First-principles data

formula  system  method  remark  result
single substitutional Mn impurity in the surface plane of Ru(101̄1)  -  BEEF-vdW on rescaled rev-vdW-DF2 geometries  the same calculation in rev-vdW-DF2 missed its lab check on pure metals  E_f(Mn_Ru) referenced to a free Mn atom and solid Ru -3.70 eV; segregation energy E_seg with respect to the same type of site at a depth of 4.4 Å (negative if this site is favoured) -0.40 eV
bare m-ZrO₂(1̄11) surface  ordered monolayer of the phosphonic acid C11H26NO3P (R-PO(OH)2 → RPO3H* + H*, R = 11-aminoundecyl, H* on a surface anion), 2.25 molecules per nm², 1 per cell  optB88-vdW on rev-vdW-DF2 geometries  this kind of calculation missed its lab check; such changes were mostly too negative; protons moved, so the layer isn't quite the equation's product  surface-dipole contribution to the work function change on coating (vacuum-level step, no band bending) -1.47 eV
a-InGaZnO (In:Ga:Zn = 10:1:1)  In atom (bonded to 5 O at 2.10 to 2.21 Å) (the lower in coupling of 2 such), defect-free, quenched sample 7  r2SCAN with semicore states  such values missed their lab check, which had only other elements; a learned potential made the glass; the sign means little, as η is near 1  quadrupole coupling constant C_Q of ¹¹⁵In -163 MHz
TiCl4 adsorbed on Al-terminated γ-TiAl(110) precovered with 6.6 C2H5 per nm²  1.37 nm² cell  RPBE//rev-vdW-DF2  the same calculation in rev-vdW-DF2 missed its lab check on clean surfaces; the surface itself rearranges; may include the slab's own magnetism; the program warned about an electronic state; an adsorbed state may be short-lived; may include a further rebuilding of the surface  chemisorption or physisorption energy (negative if bound) 0.17 eV
gas-phase conversion of Sn(N(CH₃)₂)4 to Sn(N(CH₃)₂)3(SiH₃) by Si₂H₆ with elimination of SiH₃N(CH₃)₂  -  ωB97M-V//ωB97X-D3(BJ)  -  Eckart-barrier tunneling enhancement factor at the highest saddle point at 100 °C 1; Eckart-barrier tunneling enhancement factor at the highest saddle point at 200 °C 1; Eckart-barrier tunneling enhancement factor at the highest saddle point at 300 °C 1; Eckart-barrier tunneling enhancement factor at the highest saddle point at 400 °C 1
Al,Ta-codoped polar orthorhombic Hf₀.₅Zr₀.₅O₂ (Pca2₁) with 6.25% Al and 6.25% Ta on the cation sites  (001) film at -2% biaxial strain, one quasi-random Hf14Zr14Al2Ta2O64 cell, lowest unconstrained path found for polarization reversal in 32 formula units  LDA  not checked against measurements; the path passes a structure below both polar states  polarization reversal barrier 35.6 meV per formula unit
amorphous Ga-Zn mixed oxide with a molar Ga-to-Zn ratio of 1:1  Ga atom (bonded to 4 O; 4.00 Å from the defect) at an O vacancy with one H 2.4 Å away (charge -1; as H on metal; the missing O was bonded to 1 Ga and 2 Zn; the metals nearest to the vacant site are Ga at 1.4 Å, Zn at 1.6 Å, Zn at 1.7 Å, Ga at 3.3 Å and Ga at 3.4 Å)  LAK on r2SCAN geometries  such values missed their lab check; a learned potential made the glass; metals trap two of the electrons  C_Q(⁷¹Ga) -13.0 MHz
Al(CH₃)₃ on NiAl(110) (Al/Ni termination) precovered by N,N′-dimethylacetamidinate at 3.0 per nm²  1.64 nm² cell, Me-amd: N,N'-dimethylacetamidinate  rev-vdW-DF2  -  q_Bader(ads) 0.00 e; ΔΦ_ads 0.07 eV; highest harmonic wavenumber of the adsorbate 3015 cm-1